compound, symmetry, system, method, remark, ΔE_sub [eV]
C11b Cr2Al, I4/mmm, "V substituting for Cr, 1 in 18", PBEsol, -, -0.10
La5Zn3, P4/mmm, "Al substituting for Zn (site 1 of 2), 1 in 12", PBEsol, doubtful, -0.08
LaCu2Zn4, "I4/mmm, #139", "Y incorporated on the La sublattice, 1 out of 4", r²SCAN+SOC, -, -0.25
Ni2AuGa, "P4/mmm, #123", "Zn incorporated on the Ga sublattice, 1 out of 8", BEEF-vdW, doubtful: it includes the strain energy of another functional's geometry, 0.39
YCuPbS3, "Pnma, #62", "Bi incorporated on the Pb sublattice, 1 out of 8", HSE06, -, 1.78
MgPd7As2Te2, "I4/mmm, #139", "Se incorporated on the Te sublattice, 1 out of 4", PBEsol, -, 0.28
Ti3Pt2Si3, "Cmcm, #63", "Ta incorporated on the Ti sublattice (15-fold site), 1 out of 18", HSE06, -, 0.41
Mg2SnGeN4, "Pmn21, #31", "Pb incorporated on the Sn sublattice, 1 out of 4", LDA, doubtful: it includes the strain energy of another functional's geometry, 1.87
Ag3NO3Se, R3c, "Sn substituting for N, 1 in 4", OFR2, doubtful: it includes the strain energy of another functional's geometry, -0.36
HfZr3N2, "Amm2, #38", "C incorporated on the N sublattice (next to 1 Hf and 5 Zr), 1 out of 8", MACE-MPA-0 (machine-learned potential), -, 1.91
ScPtGa, "Pnma, #62", "Ta incorporated on the Sc sublattice, 1 out of 8", MACE-MPA-0 (machine-learned potential), -, 1.71
CoCl3, "C2/m, #12", "Ir incorporated on the Co sublattice, 1 out of 8", rVV10, -, 0.64
CsRbAs3, Fmmm, "K substituting for Cs, 1 in 6", PBEsol, -, 0.23
NbW3CN3, "P-6m2, #187", "Mo incorporated on the W sublattice, 1 out of 9", PET-MAD-S 1.6 (machine-learned potential), -, -0.38
Ta2Nb4C3N3, "P-3m1, #164", "S incorporated on the N sublattice (next to 6 Ta), 1 out of 12", mBEEF, doubtful: it includes the strain energy of another functional's geometry, 2.05
Ni3Sn-type Ti3In, -, "Au incorporated on the In sublattice, 1 out of 6", PET-MAD-S 1.6 (machine-learned potential), -, 0.04